{"compound": "ZnCoPd6", "space_group": "P-6m2", "system": "1 + 1 superlattice", "method": "GGA-PBEsol", "N(E) within ~0.4 eV of EF [states/eV per atom]": 1.165, "spin polarization near the Fermi level [%]": -37.83, "ω_max(Γ) of the simulation cell [cm^-1]": 245.2, "maximum spin magnetic moment on a single atom [μ_B]": 2.055}
{"compound": "YLu", "space_group": "P-6m2", "system": "3 + 3 superlattice", "method": "r²SCAN", "ΔEf [eV/atom]": 0.0}
{"compound": "NiPtCu6", "space_group": "I4mm", "system": "1 + 1 superlattice", "method": "EAM (force field)", "Voigt–Reuss–Hill shear modulus [GPa]": 59.62, "polycrystalline Young's modulus (Hill) [GPa]": 157.4, "ω_max(Γ) of the simulation cell [cm^-1]": 286.3, "ν (Hill average)": 0.320, "isotropic aggregate VP [km s⁻¹]": 4.460, "vt (polycrystal) [km s⁻¹]": 2.293}
{"compound": "HfTiZr2Ta4Ge4", "space_group": "P4mm", "system": "2 + 2 superlattice", "method": "r²SCAN", "volume [Å³ per atom]": 18}